First-principles data

Task: estimate the optB86b-vdW on r2SCAN geometries result for Ru impurity in Al3Ni2 (space group P-3m1, trigonal) (chemical potentials bounded by the elemental phases or spontaneous vacancy formation, competing compounds not considered) (remark: the same calculation in r2SCAN missed its lab check; this route is in doubt).
Answer: equilibrium activation energy of diffusion by Ni vacancies, from its most stable site (Ni-rich) 4.42 eV, equilibrium activation energy of diffusion by Al vacancies, from its most stable site (Ni-rich) 3.32 eV, equilibrium activation energy of diffusion by Ni vacancies, from its most stable site (Al-rich) 2.88 eV and equilibrium activation energy of diffusion by Al vacancies, from its most stable site (Al-rich) 6.92 eV